Calculations on gaseous YCl2(PMe3) (name: dichloro(trimethylphosphine)yttrium) with ωB97M-V//ωB97X-D3(BJ) (remark: not checked against measurements) yield an adiabatic IP of 5.16 eV.
With ωB97M-V//ωB97X-D3(BJ), we obtain for gaseous Al(Me-amd)2 (name: bis(N,N'-dimethylacetamidinato)aluminium) (remark: not checked against measurements) an adiabatic IP of 3.43 eV.
Calculations on gaseous NbF4(NHtBu) (name: (tert-butylamido)tetrafluoroniobium) with B2GP-PLYP-D3(BJ)//ωB97X-D3(BJ) (remark: not checked against measurements; the ion is at best metastable) yield an adiabatic IP of 9.08 eV.
With PBE0-D3(BJ)//ωB97X-D3(BJ), we obtain for gaseous Se(NHMe)(NEtMe) (name: (ethylmethylamido)(methylamido)selenium) (remark: not checked against measurements; the ion is at best metastable) an adiabatic IP of 7.05 eV, an adiabatic electron affinity (anion is a weakly bound complex of fragments) of -0.12 eV and a vertical detachment energy of the anion (weakly bound fragments) of 2.06 eV.